Calculated properties

Formula  Symmetry  Case  Theory  Remark  Result  expt.
ordered Ge$_{0.875}$Si$_{0.125}$  R3, #146  silicon-site boron (BSi), substitution level 1/4  DFT-PBE  -  density of states within about 0.4 eV of the Fermi energy 0.166 states/eV per atom  -
InAlNSb  P3m1, #156  neutral antimony-on-aluminum antisite defect (SbAl), 36-atom host supercell  DFT-r2SCAN  -  density of states within about 0.4 eV of the Fermi energy 0.197 states/eV per atom  -
ordered Sn$_{0.375}$Si$_{0.125}$Ge$_{0.5}$  P3m1, #156  neutral tin-on-silicon antisite defect (SnSi), 32-atom host supercell  DFT-PBE  -  density of states within about 0.4 eV of the Fermi energy 0.099 states/eV per atom  -
cadmium magnesium zinc oxide CdMg$_2$ZnO$_4$  Amm2, #38  -  MACE-MPA-0+D3(BJ) (machine-learned potential)  -  polycrystalline shear wave velocity 2.377 km s⁻¹; θ$_D$ from elastic constants 334.7 K  -
yttrium silver telluride YAgTe$_2$  P$\bar{4}$2$_1$m, #113  (100) slab, d$_{slab}$ = 10.4 Å  DFT-PBEsol  -  computed VBM–CBM gap 0.53 eV  -
CdGa$_4$As$_4$Se (11$\bar{2}$0)  R3m, #160  d$_{slab}$ = 8.2 Å  DFT-PBE  -  E$_{surf}$ 0.46 J/m²  -
GaTe  -  sheet  GLLB-SC  -  computed VBM–CBM gap 2.26 eV  -
ordered Hg$_{0.5}$Zn$_{0.5}$Te (11$\bar{2}$0)  P3m1, #156  d$_{slab}$ = 4.5 Å  DFT-PBE  -  computed direct gap E$_g$,dir 1.996 eV  -
AlBPN  I212121  -  DFT-PBEsol  -  highest phonon frequency at q = 0 for the cell used in the calculation 901.0 1/cm; energy relative to the composition-weighted average of AlBN$_2$ and AlBP$_2$ in their P$\bar{4}$m2 forms 175.6 meV atom⁻¹  -
hafnium tungsten oxide HfWO$_4$  P2$_1$/c, #14  -  DFT-PBE  doubtful: it includes the strain energy of another functional's geometry  enthalpy of formation -2.50 eV atom⁻¹  -
barium telluride BaTe  -  (110) slab, around 10 angstroms thick, outermost barium swapped out for lead  revTPSS  -  ionization potential (IP) 5.33 eV  -
Si3Ge3N8  Pm  -  DFT-r2SCAN  -  computed VBM–CBM gap 3.87 eV  -
calcium nitride Ca$_2$N  -  (11$\bar{2}$0) slab, around 9 angstroms thick, outermost calcium swapped out for strontium  DFT-PBEsol  -  average nearest-neighbor distance 2.306 Å; height difference Δz between the highest and lowest atoms 7.410 Å; d$_{NN}$ between a substituted site and the rest of the film 2.305 Å  -
löllingite-type RuAs$_2$ (100)  -  d$_{slab}$ = 8.2 Å  PET-OMat-S (machine-learned potential)  -  E$_{surf}$ 1.79 J/m²  -
TaNb$_2$CN$_2$  P3m1, #156  niobium-site bismuth (BiNb) (next to 6 N), substitution level 1/8  DFT-r2SCAN  -  a-axis lattice constant 3.021 Å; length of lattice vector c 8.696 Å; average bond length at the dopant site (6 nearest neighbors) 2.448 Å; relative change in mean atomic volume 3.673 %  -
cadmium nickel sulfide CdNiS$_2$  P3m1, #156  -  DFT-PBE  -  enthalpy of formation -0.31 eV atom⁻¹  -
Si3Ge  Cc  (010) surface, 10.0 Å film, hydrogen-capped  DFT-PBEsol  -  film thickness t between the outermost non-hydrogen atom centers 7.943 Å; shortest distance between non-H atoms 2.313 Å  -
graphite (C)  P63/mmc  N substituting for C (site 1 of 2), 1 in 36  rev-vdW-DF2  doubtful  total spin magnetic moment of the cell 0.235 μ_B; maximum local spin moment 0.031 μ_B  -
Ba-Sn compound Ba$_5$Sn$_3$  Fmmm, #69  tin-site gallium (GaSn) (8-fold site), substitution level 1/12  DFT-PBEsol  -  substitution energy E$_{sub}$ 1.40 eV  -
Ga2AlN3  Imm2  (010) surface, 4.8 Å film  revPBE  -  electron affinity χ 3.90 eV  -
ReSSe  -  sheet  DFT (LDA)  doubtful  work function φ 4.38 eV  -
cobalt nickel silicide CoNiSi$_4$  R$\bar{3}$m, #166  cobalt-site manganese (MnCo), substitution level 1/4  DFT-PBE  -  density of states within about 0.4 eV of the Fermi energy 0.295 states/eV per atom  -
Ta-Ru-Co-Al compound TaRuCoAl  P4mm, #99  -  revPBE  -  computed VBM–CBM gap 0.00 eV  -
potassium palladium chloride K$_2$PdCl$_4$  P4/mmm, #123  -  DFT-PBEsol  -  average high-frequency dielectric constant 2.822; orientationally averaged refractive index in the long-wavelength limit 1.680  refractive index 1.71 (at 589 nm, in the basal plane)